First-principles data

CuCl (110) surface, top Cu atom (originally bonded to 3 Cl) carrying 1 dmae (the surface has 1 Cl fewer; dmae = 2-dimethylaminoethoxide), A = 1.60 nm² per surface cell by r²SCAN+rVV10 (remark: the whole slab distorted, so it may not be the real surface) -> Bader charge of the Cu atom 0.64 e, total Bader charge of the ligands -0.51 e, outward displacement of the Cu atom 0.26 Å, length of the Cu atom's shortest bond to the surface 2.18 Å, number of the Cu atom's remaining bonds to the surface 1